{"compound": "Sn2Rh3Y", "space_group": "P6mm, no. 183", "method": "r2SCAN", "Y 4d PDOS at E_F (states/eV/Y atom)": 0.15, "Rh 4d PDOS at E_F (states/eV/Rh atom)": 0.26, "Sn 5s PDOS at E_F (states/eV/Sn atom)": 0.017, "Sn 5p PDOS at E_F (states/eV/Sn atom)": 0.17}
{"compound": "SnAl2Ir2RhY3", "space_group": "Amm2, no. 38", "method": "r2SCAN", "Y 4d PDOS at E_F (states/eV/Y atom)": 0.62, "Rh 4d PDOS at E_F (states/eV/Rh atom)": 0.32, "Ir 5d PDOS at E_F (states/eV/Ir atom)": 0.41, "Al 3p PDOS at E_F (states/eV/Al atom)": 0.48, "Sn 5s PDOS at E_F (states/eV/Sn atom)": 0.033, "Sn 5p PDOS at E_F (states/eV/Sn atom)": 0.58}
{"compound": "Ag2SeS", "space_group": "Cm", "method": "r2SCAN", "Ag 4d PDOS at E_F (states/eV/Ag atom)": 0.14, "Se 4p PDOS at E_F (states/eV/Se atom)": 0.48, "S 3p PDOS at E_F (states/eV/S atom)": 0.37}
{"compound": "ordered LaNi2Sb0.5As1.5", "space_group": "P-4m2, no. 115", "method": "r2SCAN", "As 4p PDOS at E_F (states/eV/As atom)": 0.28}
{"compound": "Sr3Pd4In4", "space_group": "I-43m", "method": "r2SCAN", "Sr 4d PDOS at E_F (states/eV/Sr atom)": 0.22, "Pd 4d PDOS at E_F (states/eV/Pd atom)": 0.13, "In 5s PDOS at E_F (states/eV/In atom)": 0.046, "In 5p PDOS at E_F (states/eV/In atom)": 0.31}
{"compound": "CsLiAmO3", "space_group": "Cmcm", "method": "r2SCAN", "Am 6d PDOS at E_F (states/eV/Am atom)": 0.050, "Am 5f PDOS at E_F (states/eV/Am atom)": 1.30, "O 2p PDOS at E_F (states/eV/O atom)": 0.13}
{"compound": "CuNi12Cr3", "space_group": "P4/mmm, no. 123", "method": "r2SCAN", "Cr 3d PDOS at E_F (states/eV/Cr atom)": 1.10, "Ni 3d PDOS at E_F (states/eV/Ni atom)": 0.97, "Cu 3d PDOS at E_F (states/eV/Cu atom)": 0.35}
{"compound": "Ni2Mg3", "space_group": "R-3, no. 148", "method": "r2SCAN", "Ni 3d PDOS at E_F (states/eV/Ni atom)": 0.59}
{"compound": "AlPtScSi", "space_group": "C2/m, no. 12", "method": "r2SCAN", "Sc 3d PDOS at E_F (states/eV/Sc atom)": 0.53, "Pt 5d PDOS at E_F (states/eV/Pt atom)": 0.11, "Al 3p PDOS at E_F (states/eV/Al atom)": 0.16, "Si 3p PDOS at E_F (states/eV/Si atom)": 0.13}
{"compound": "In3Rh5", "space_group": "Cmmm, no. 65", "method": "r2SCAN", "Rh 4d PDOS at E_F (states/eV/Rh atom)": 0.90, "In 5s PDOS at E_F (states/eV/In atom)": 0.046, "In 5p PDOS at E_F (states/eV/In atom)": 0.14}
{"compound": "Sc2MgHfRh4", "space_group": "R-3m", "method": "r2SCAN", "Sc 3d PDOS at E_F (states/eV/Sc atom)": 0.21, "Hf 5d PDOS at E_F (states/eV/Hf atom)": 0.27, "Rh 4d PDOS at E_F (states/eV/Rh atom)": 0.17}
{"compound": "La5Pt2Ge5", "space_group": "C2/m", "method": "r2SCAN", "La 5d PDOS at E_F (states/eV/La atom)": 0.36, "La 4f PDOS at E_F (states/eV/La atom)": 0.063, "Pt 5d PDOS at E_F (states/eV/Pt atom)": 0.24, "Ge 4s PDOS at E_F (states/eV/Ge atom)": 0.033, "Ge 4p PDOS at E_F (states/eV/Ge atom)": 0.40}